Calculated properties

brookite TiO2 with 4 Al for Ti and 4 Ta for Ti in 8 formula units (most stable arrangement identified, cell fully relaxed at 0 GPa) was studied in r²SCAN+rVV10 (remark: this method missed its lab check; these methods wrongly put other TiO2 phases below rutile; the brookite cell's phonons weren't tested), where its E − E_rutile equals -7.0 meV per formula unit.
the α-PbO2-type polymorph of TiO2 with 1 Be-for-Ti and 2 F-for-O substitutions in 16 f.u. (most stable arrangement identified, cell fully relaxed at 0 GPa) was studied in GGA-PBEsol (remark: the same calculation in r2SCAN+rVV10 missed its lab check; the rutile cell is partly reconstructed; the rutile cell can't hold a distortion that may lower it; the α-PbO2-type cell is partly reconstructed; these methods wrongly put other TiO2 phases below rutile; the α-PbO2-type cell's phonons weren't tested), where its E − E_rutile equals -4.8 meV per formula unit.
Within r²SCAN+rVV10, α-PbO2-structured TiO2 with 2 Zr replacing Ti for every 8 formula units (one special quasirandom structure, stress-free) (remark: this method missed its lab check; these methods wrongly put other TiO2 phases below rutile; the α-PbO2-type cell's phonons weren't tested) is found to have an E − E_rutile of -66.1 meV per formula unit.
anatase TiO2 with 2 Zn for Ti and 4 Ta for Ti in 12 formula units (lowest arrangement found, stress-free) was studied in r²SCAN+rVV10 (remark: this method missed its lab check; these methods wrongly put other TiO2 phases below rutile), where its E − E_rutile equals 34.8 meV per formula unit.
Within LDA, brookite TiO2 with 2 Sc substituting for Ti and 1 O vacancy per 16 formula units (most stable arrangement identified, cell fully relaxed at 0 GPa) (remark: the same calculation in r2SCAN+rVV10 missed its lab check; the rutile cell can't hold a distortion that may lower it; these methods wrongly put other TiO2 phases below rutile; the brookite cell's phonons weren't tested) is found to have an E − E_rutile of -29.7 meV per formula unit.
brookite TiO2 with 2 Pb for Ti and 2 O vacancies in 8 formula units (most stable arrangement identified, cell fully relaxed at 0 GPa) was studied in GGA-PBEsol (remark: the same calculation in r2SCAN+rVV10 missed its lab check; the rutile cell is probably only metastable; the rutile cell is partly reconstructed; the brookite cell is probably only metastable; the brookite cell is partly reconstructed; these methods wrongly put other TiO2 phases below rutile; the brookite cell's phonons weren't tested), where its E − E_rutile equals -125.0 meV per formula unit.
Within GGA-PBEsol, brookite TiO2 with 1 Ca for Ti and 1 O vacancy in 8 formula units (lowest arrangement found, stress-free) (remark: the same calculation in r2SCAN+rVV10 missed its lab check; the brookite cell is partly reconstructed; these methods wrongly put other TiO2 phases below rutile; the brookite cell's phonons weren't tested) is found to have an E − E_rutile of -44.9 meV per formula unit.
α-PbO2-type TiO2 with 1 Nd for Ti and 1 F for O in 8 formula units (lowest arrangement found, stress-free) was studied in r²SCAN+rVV10 (remark: this method missed its lab check; the rutile cell is partly reconstructed; the α-PbO2-type cell is partly reconstructed; these methods wrongly put other TiO2 phases below rutile; the α-PbO2-type cell's phonons weren't tested), where its E − E_rutile equals -57.4 meV per formula unit.
Within LDA, an anatase cell of 16 TiO2 units with 1 Be and 2 Ta occupying Ti positions (most stable arrangement identified, cell fully relaxed at 0 GPa) (remark: the same calculation in r2SCAN+rVV10 missed its lab check; the rutile cell is partly reconstructed; the rutile cell can't hold a distortion that may lower it; these methods wrongly put other TiO2 phases below rutile) is found to have an E − E_rutile of 11.7 meV per formula unit.
brookite TiO2 with 1 Al for Ti and 1 Ta for Ti in 8 formula units (most stable arrangement identified, cell fully relaxed at 0 GPa) was studied in r²SCAN+rVV10 (remark: this method missed its lab check; these methods wrongly put other TiO2 phases below rutile; the brookite cell's phonons weren't tested), where its E − E_rutile equals -13.7 meV per formula unit.
an anatase cell of 8 TiO2 units with 1 Be and 2 Sb occupying Ti positions (most stable arrangement identified, cell fully relaxed at 0 GPa) was studied in HSE06 on r²SCAN+rVV10 geometries (remark: the same calculation in r2SCAN+rVV10 missed its lab check; the rutile cell is partly reconstructed; these methods wrongly put other TiO2 phases below rutile), where its E − E_rutile equals 48.3 meV per formula unit.
baddeleyite-type TiO2 with 3 Hf for Ti in 8 formula units (one special quasirandom structure, stress-free) was studied in HSE06 on r²SCAN+rVV10 geometries (remark: not checked against measurements; these methods wrongly put other TiO2 phases below rutile; the baddeleyite-type cell's phonons weren't tested), where its E − E_rutile equals 58.6 meV per formula unit.